Simulation summary

Task: estimate the r2SCAN+rVV10 result for the (110) surface of ScAg4 (No. 87).
Answer: work function φ 4.3 eV

Q: What does DFT (r2SCAN) give for the (111) surface of CrB-type vanadium monoboride (No. 63)?
A: The work function φ is 4.7 eV.

Task: estimate the DFT (r2SCAN) result for the (210) surface of AcRhSi (P213).
Answer: work function φ 3.3 eV

Q: What does r2SCAN+rVV10 give for the (10-10) surface of Ba3ScTe2S3 (P63/mcm)?
A: The work function φ is 2.0 eV.

Task: estimate the DFT (r2SCAN) result for the (110) surface of Pt2ZrAl (No. 225).
Answer: work function φ 4.0 eV

Q: What does r2SCAN+rVV10 give for the (111) surface of PtTl2 (Fm-3m)?
A: The work function φ is 3.9 eV.

Task: estimate the DFT (r2SCAN) result for the (110) surface of LiLu2Pd (No. 225).
Answer: work function φ 3.4 eV

Task: estimate the r2SCAN+rVV10 result for the (101) surface of Pd2B (No. 58).
Answer: work function φ 5.2 eV